HISS+SOC run on Cd3S2Te (space group P3m1), (11-20) surface, 4.3 Å film finished: calculated direct gap Eg,dir = 3.255 eV